DFT-PBEsol gives a (0001)-oriented film of In (approx. thickness 14 Å, Ag instead of the outermost In) a calculated band gap of 0.00 eV.